First-principles data

With rev-vdW-DF2, we obtain for a bilayer of α-In2Se3-type Al2Te3 (fourfold side up) on α-In2Se3-type Al2Te3 (fourfold side down) sliding from AbBcA BcAaB to AbBcA CaBbC stacking (sites labeled bottom to top, uppercase for anions and lowercase for cations) (remark: not checked against measurements; sensitive to the choice of valence shells; a change to the β form may be easier than sliding) a sliding barrier (out of AbBcA BcAaB stacking) of 31.46 meV per unit cell, a sliding barrier per area (out of AbBcA BcAaB stacking) of 2.167 meV/Å² and a sliding barrier (out of AbBcA CaBbC stacking) of 13.69 meV per unit cell.